Bi2GeO5 (space group Cmc2_1, no. 36)
functional: HSE06 (on a learned potential's structures, which DFT didn't relax again where its forces were small, with any size correction from that potential's own relaxations, and in HSE06's lattice)
HSE06 migration barrier of interstitial Cu along the lowest-energy path: 0.332 eV

spinel CdRh2O4
functional: r2SCAN+rVV10, with faces that a learned potential relaxed and DFT didn't
formation energy of a 5 nm nanoparticle from MLIP-relaxed slabs (no DFT relaxation): -0.888 eV per atom